DFT results

Formula & Space group & System & Method & Remark & Result \\
\hline
Cd4TeSe3 & P-43m & F on Te's site & DD-RSH-CAM & further charges may be stable & (1+/0) defect level above the top of the valence band 1.83 eV; (1+/0) defect level below the bottom of the conduction band 0.01 eV \\
CuGa2AsSe2 & I-4m2 & (100) surface, ending in CuGa2AsSe2 over CuGa2AsSe2, from the bulk band edges & r²SCAN & - & electron affinity χ 4.57 eV \\
Hg2BeTe3 & Cmc21 & Te on Hg's site & r2SCAN+rVV10 with HSE06 band edges & further charges may be stable & N_unpaired (q = +2) 0.00; N_unpaired (q = +1) 1; N_unpaired (q = 0) 0.00; N_unpaired (q = -2) 0.00 \\
(001) Ba2Ge2Te5 surface & Pna2_1 & outermost layer a half-occupied layer of Te, subsurface Te and Ge & r2SCAN+rVV10 & - & vacuum work function 5.12 eV \\